crystal & symmetry & case & functional & remark & direct non-radiative multiphonon capture cross-section for holes at 300 K, defect initially in charge state +1 [cm²] \\
\hline
monoclinic HfO2 & P21/c, #14 & interstitial iridium, N↑ − N↓ equivalent to 1 μB at q = +2 and 0 μB at q = +1 & r²SCAN + one-dimensional multiphonon theory with HSE06 coupling & the host also self-traps holes; from an extrapolated curve; depends on where the coupling is taken; such values missed their lab check badly, and real capture can be far faster & 9e-19 \\